DFT results

According to r2SCAN, a hafnium substitutional on aluminum paired with a magnesium substitutional on aluminum (Hf_Al–Mg_Al) in theta-aluminum oxide (lowest-energy structure taken separately for each charge) (remark: the supercell may bias an open shell's anisotropy; not checked against measurements) has a lowest eigenvalue of the elastic dipole tensor in charge state -1, with the Fermi level at the VBM (positive for lattice expansion) of 15.3 eV, an intermediate principal value of the elastic dipole tensor (positive = expansive) for charge state -1, Fermi level at the VBM of 21.3 eV and a maximum eigenvalue of the elastic dipole tensor P_ij for q = -1 and E_F = E_VBM (positive = expansive) of 26.8 eV.
At the DD-r²SCAN level, a substitutional gallium dopant paired with a substitutional platinum dopant (Ga_Si–Pt_Si) in silicon (Si) (lowest-energy structure taken separately for each charge) shows a lowest eigenvalue of the elastic dipole tensor in charge state +1, with the Fermi level at the VBM (positive for lattice expansion) of 0.0 eV, an intermediate principal value of the elastic dipole tensor (positive = expansive) for charge state +1, Fermi level at the VBM of 1.5 eV and a maximum eigenvalue of the elastic dipole tensor P_ij for q = +1 and E_F = E_VBM (positive = expansive) of 1.5 eV.
According to DD-r²SCAN, an iron substitutional on gallium paired with a zirconium substitutional on gallium (Fe_Ga–Zr_Ga) in monoclinic gallium(III) oxide (lowest-energy structure taken separately for each charge) (remark: the supercell may bias an open shell's anisotropy; not checked against measurements) has a lowest principal value of the force dipole tensor at defect charge q = 0 (positive when it dilates the crystal) of 15.1 eV, a P_2 (q = 0), elastic dipole tensor eigenvalue with P_1 ≤ P_2 ≤ P_3 (positive for expansion) of 16.5 eV and a largest eigenvalue of the defect force-dipole tensor at charge 0 (positive when the defect expands the lattice) of 17.9 eV.
According to r2SCAN, a carbon substitutional on oxygen paired with a strontium substitutional on zirconium (C_O–Sr_Zr) in monoclinic zirconium dioxide (lowest-energy structure taken separately for each charge) (remark: not checked against measurements) has a lowest eigenvalue of the elastic dipole tensor in charge state +2, with the Fermi level at the VBM (positive for lattice expansion) of 9.9 eV, an intermediate principal value of the elastic dipole tensor (positive = expansive) for charge state +2, Fermi level at the VBM of 21.5 eV and a maximum eigenvalue of the elastic dipole tensor P_ij for q = +2 and E_F = E_VBM (positive = expansive) of 24.5 eV.